Calculated properties

At the PBE level, a neutral Ge-site vacancy in Co2MnGe (Fm-3m) (cell size N_atoms = 32) shows an average DOS within approximately ±0.4 eV of the Fermi level of 0.531 states/eV per atom, a total magnetic moment per cell of 36.22 μ_B and a largest single-site spin moment (m_max) of 2.905 μ_B.